Computed values

[DFT (r2SCAN)] GaInO4Zn [P2/m], complex of a N dopant on an O site and a Sn dopant on a Ga site (N_O–Sn_Ga), ordered-cation model, O site with local environment Ga×2, Zn×2, mean 2.03 Å, N↑ − N↓ equivalent to 1 μB at q = +3 and 0 μB at q = +2 (remark: one charge is never the lowest (negative U); the pair isn't bound at some charges; one charge would lose its carrier to a band; this method missed its lab check): (3+/2+) CTL above the VBM = -0.36 eV, (3+/2+) CTL below the CBM = 2.15 eV
[optB86b-vdW] 5-layer stack of InSe in AbbA BccB AbbA CaaC AbbA stacking, site letters run upward through the stack, cations lowercase and anions uppercase (remark: not checked against measurements; sensitive to the choice of valence shells): binding energy per pair of adjacent layers = 18.84 meV/Å²
[rev-vdW-DF2] MoF6/N(CH3)2-covered tetragonal MoSi2(112) (Si-terminated, 3.2 N(CH3)2/nm²), surface cell area 1.24 nm²: minimum bond length from adsorbed-species fluorine to surface silicon = 1.72 Å, longest Mo–F bond in the adsorbed species = 2.33 Å
[DFT-PBEsol] LaSi2 [I41/amd], randomly placed Si vacancies, 6.2 per 100 lattice sites, or 9% of the Si sites (remark: from only one cell): electronic density of states at the Fermi energy, N(EF) = 0.46 states/(eV atom)
[rev-vdW-DF2 with HSE06 band edges] Al7BN8 [Cm], As dopant on a N site (As_N), ordered alloy, 2a site coordinated by 1 B and 3 Al at an average distance of 1.83 Å, chemical potentials set to those of the pure elements (remark: not converged with the cell's size; not checked against measurements): formation energy (EF = Eg/2) = 5.49 eV, energetically most favorable charge state, Fermi level halfway between VBM and CBM = 0.00 e
[r2SCAN+rVV10] amorphous SiO2 with 4.1 OH per nm², reaction O-H* + O-VO(OiPr)2* → (O)2VO(OiPr)* + iPrOH (later ligand exchange; following O-H* + VO(OiPr)3 → O-VO(OiPr)2* + iPrOH; the grafted V is bonded to one O of the surface), 1.45 nm² cell (remark: one patch of a glass that a learned potential made): bond distance of the new V-O bond in the product state = 1.82 Å
[hybrid DFT (HSE06)] m-O2Zr, Rh dopant on a Zr site (Rh_Zr), charge +2, spin 3/2, about C1 symmetry, nucleus: O with 1 Rh at 1.91 Å and 2 Zr at 2.11 to 2.19 Å, 1.91 Å from the atom with the most spin, mean of 2 alike (remark: a lower, rearranged state exists): ¹⁷O isotropic hyperfine coupling constant = -3.76 MHz, anisotropic ¹⁷O hyperfine coupling constant b (A∥ = a + 2b) = -6.80 MHz, ¹⁷O NQCC = -6.48 MHz, asymmetry parameter η = 0.21, N↑ − N↓ in the atom's Voronoi cell = 0.103 electrons, site-projected net spin of s character (PAW sphere) = 0.002 electrons
[r2SCAN with HSE06 band edges] zinc-blende SZn, Ir dopant on a Zn site (Ir_Zn) (remark: spin-orbit coupling matters here, and is left out; less sure for a partly filled d or f shell; the host's gap may be too narrow): (2+/1+) CTL above the VBM = 0.49 eV, (2+/1+) CTL below the CBM = 2.89 eV, (1+/0) CTL above the VBM = 1.07 eV, (1+/0) CTL below the CBM = 2.30 eV, (0/1−) CTL above the VBM = 2.56 eV, (0/1−) CTL below the CBM = 0.82 eV
[PBEsol ΔSCF on r2SCAN+rVV10 geometries] non-passivated (11-20) surface of 4H-SiC, C atom (in C5H7O2; bonded to 3 H and C; one of 2 alike) of reacted acetylacetone (enol) (split into C5H7O2 (on C and Si) and H (on C)), coverage = 0.93/nm2 (remark: not checked against measurements; other products may be lower): ΔBE(C 1s) relative to the C bonded to 3 H and C in gaseous acacH, average of 2 such atoms = -1.09 eV
[rev-vdW-DF2] the reaction CH4* → CH3* + H* on Al-terminated Al3Ta(110) precovered with 8.6 CH3 per nm², 1.4 nm² cell (remark: the layer has a lower arrangement that the search missed; the layer rearranges into a higher form than its reference, and a lower one may exist): C–H distance in the transition state, breaking bond = 1.50 Å, abs(ν_imag) at the TS, rigid slab = 979 1/cm, ΔZPE‡ (forward) = -0.09 eV
[DD-PBE0 on HSE06 geometries] MgO, Ga dopant on a Mg site (Ga_Mg), charge 0, spin 1/2, about Oh symmetry, nucleus: O with 6 Mg at 2.10 to 2.11 Å, 3.64 Å from the atom with the most spin, mean of 8 alike (remark: this charge is never the stable one): ¹⁷O isotropic hyperfine coupling constant = -4.05 MHz, anisotropic ¹⁷O hyperfine coupling constant b (A∥ = a + 2b) = -0.23 MHz, ¹⁷O NQCC = 0.01 MHz, N↑ − N↓ in the atom's Voronoi cell = 0.001 electrons
[HSE06 ΔSCF on r2SCAN geometries] amorphous InGaZnO_x (In/Ga/Zn molar ratio 1/4/1), O atom (neighbours Ga at 1.85 Å (which has 4 O), Ga at 1.92 Å (4 O), Ga at 2.06 Å (4 O); 2.32 Å from the defect) at an O vacancy holding one H (charge +1; as H on metal; the missing O was bonded to 3 Ga and 1 Zn; nearest metals Ga at 1.8 Å, Ga at 2.0 Å, Ga at 2.4 Å, Zn at 2.6 Å and Ga at 3.6 Å) (remark: not checked against measurements; a learned potential made the glass; without the cell's charged background, about 0.2 eV higher per unit of positive charge): O 1s core-level binding energy shift relative to the O average in the defect-free film = 0.69 eV
[transition-state theory on rev-vdW-DF2//r2SCAN+rVV10] β-Si3N4(0001) with 6.0 NH2 and 6.0 NH per nm², reaction Ta-N-H* + TaCl5 → Ta-N-TaCl4* + HCl (next cycle's ligand exchange; following N-H* + TaCl5 → N-TaCl4* + HCl and then N-TaCl4* + NH3 → N-TaCl3(NH2)* + HCl and then N-TaCl3(NH2)* + NH3 → N-TaCl2(NH2)2* + HCl and then N-TaCl2(NH2)2* + NH3 → N-TaCl(NH2)3* + HCl and then N-TaCl(NH2)3* + NH3 → N-Ta(NH2)4* + HCl; the grafted Ta is bonded to one NH of the surface), 1.50 nm² cell (remark: r2SCAN+rVV10 missed its lab check on barriers; a lower path may exist; the products lie above the transition state; the saddle may be that of another motion): lg(k/s⁻¹) for passage over the barrier from the adsorbed state at 100 °C = 6.1, lg(k/s⁻¹) for passage over the barrier from the adsorbed state at 200 °C = 7.7, lg(k/s⁻¹) for passage over the barrier from the adsorbed state at 300 °C = 8.7, lg(k/s⁻¹) for passage over the barrier from the adsorbed state at 400 °C = 9.4
[PBEsol on HSE06 geometries] m-HfO2, complex of a La dopant on a Hf site and a W dopant on a Hf site (La_Hf–W_Hf), charge 0, spin 1/2, about C1 symmetry, nucleus: O with 1 W at 2.08 Å and 3 Hf at 2.18 to 2.29 Å, 2.08 Å from the atom with the most spin: ¹⁷O isotropic hyperfine coupling constant = 0.46 MHz, anisotropic ¹⁷O hyperfine coupling constant b (A∥ = a + 2b) = -4.27 MHz, ¹⁷O NQCC = -2.16 MHz, N↑ − N↓ in the atom's Voronoi cell = 0.035 electrons
[hybrid DFT (HSE06)] ordered Hf0.5Zr0.5O2 [Pc], Ti dopant on a Hf site (Ti_Hf), net magnetization 0 μB (q = 0), 1 μB (q = -1) (remark: such barriers missed their lab check, and real ones can be far lower): classical barrier to electron trapping by the defect in charge state 0, from configuration-coordinate curves = 0.16 eV, Marcus electron-capture barrier, q = 0 = 0.15 eV
[HISS] OZn, Pb dopant on a Zn site (Pb_Zn), net magnetization 1 μB (q = +1), 0 μB (q = 0): mass-weighted atomic displacement between the relaxed +1 and 0 charge states = 1.85 amu^½ Å, largest atom displacement on changing charge state, +1/0 = 0.23 Å
[DFT (r2SCAN)] MoN [Pnma], C trapped at a vacancy of N, C next to 6 Mo: minimum C-Mo distance = 2.13 Å, distance from C to the nearest ideal N lattice site (vacant) = 0.03 Å
[optB86b-vdW on r2SCAN geometries] B2Zr [P6/mmm], K solute, chemical-potential range limited by precipitation of the pure elements or by vacancies forming spontaneously, without other compounds as competing phases (remark: the same calculation in r2SCAN missed its lab check; may not be converged with the cell's size; this route is in doubt): equilibrium Ea for Zr-vacancy-assisted diffusion from the ground-state site, Zr-rich = 10.66 eV, equilibrium activation energy for diffusion by the Zr vacancy mechanism, relative to its most stable site (B-rich limit) = 7.50 eV
[DFT (r2SCAN)] Ru [P6_3/mmc], B_i-H_i defect pair, 96-atom host supercell (remark: not checked against measurements; only an order of magnitude, with no vibrational entropy): common logarithm of the equilibrium pair formation constant at 100 °C (pairs over the product of unbound solutes, each normalised per host atom, at infinite dilution) = 0.6, common logarithm of the equilibrium pair formation constant at 400 °C (pairs over the product of unbound solutes, each normalised per host atom, at infinite dilution) = 0.5
[DFT (r2SCAN)] amorphous InGaZnO_x (In/Ga/Zn molar ratio 2/1/1), Ga atom (with a share of the trapped electrons; neighbours O at 1.85, 1.87 and 1.90 Å; nearest metal In at 2.80 Å; 1.52 Å from the defect) at an O vacancy with one H 2.1 Å away (charge -1; as H on metal; the missing O was bonded to 2 In and 1 Ga; the metals nearest to the vacant site are Ga at 1.5 Å, In at 1.7 Å, In at 2.3 Å, Ga at 3.8 Å and In at 3.9 Å) (remark: such values missed their lab check; a learned potential made the glass; metals trap two of the electrons, and in HSE06 such forms are almost never as stable as charge +1): ⁷¹Ga quadrupolar coupling constant C_Q = -8.4 MHz, electric field gradient asymmetry parameter = 0.71
[ωB97M-V/SMD//B3LYP-D4] wet-etch step in which H3PO4 in water breaks the W-O bond of the WO3 cluster model WO2(OH)-OWO2OH, 3 additional explicit waters, etchant concentration 1 mol/L, via initial coordination of the entering group to the metal (remark: this method missed its lab check; the metal has fewer neighbors than in many solids, so may react far more easily than its film; the metal may hold too few waters; ωB97M-V's barriers on metals are below measured ones; forms with a further bridge, which can be much lower, were left out): ΔG‡ at 25 °C (maximum rise in G from the reactants or any prior minimum) = 50.1 kJ/mol, lg(k/s⁻¹) per bond from Eyring theory at 25 °C and c(etchant) = 1 mol/L = 4.0
[G0W0@ωB97X-D3(BJ)//ωB97X-D3(BJ)] gaseous Mo(OMe), name: methoxomolybdenum (remark: not checked against measurements): binding energy of occupied level 7 counted down from the HOMO, degenerate levels counted once = 10.8 eV, binding energy of occupied level 8 counted down from the HOMO, degenerate levels counted once = 14.4 eV, binding energy of occupied level 9 counted down from the HOMO, degenerate levels counted once = 15.0 eV, binding energy of occupied level 10 counted down from the HOMO, degenerate levels counted once = 15.1 eV, binding energy of occupied level 11 counted down from the HOMO, degenerate levels counted once = 21.5 eV, binding energy of occupied level 12 counted down from the HOMO, degenerate levels counted once = 29.5 eV
[DFT (r2SCAN)] Al2Sc [Fd-3m], freestanding (111) thin film (t = 1.96 nm), 17-atomic-layer slab, Al-terminated on both sides, unrelaxed spacing of 1.64 Å to the subsurface Sc layer, T = 300 K, transport along [10-1], projected onto atomic spheres: fraction of the ballistic conductance carried by layer 1 from the top (Al) = 3.7 %, fraction of the ballistic conductance carried by layer 2 from the top (Sc) = 10.4 %, fraction of the ballistic conductance carried by layer 3 from the top (Al) = 0.7 %, fraction of the ballistic conductance carried by layer 4 from the top (Sc) = 11.1 %, fraction of the ballistic conductance carried by layer 5 from the top (Al) = 2.5 %, fraction of the ballistic conductance carried by layer 6 from the top (Sc) = 9.4 %
[optB88-vdW//rev-vdW-DF2] the reaction Zr(Cp)* → Zr(cyclo[CCHCHCHCH])* + H* on Al-terminated D023-ZrAl3(110) (remark: the same calculation in rev-vdW-DF2 missed its lab check): intrinsic activation energy of the surface step, from the adsorbed reactant = 1.83 eV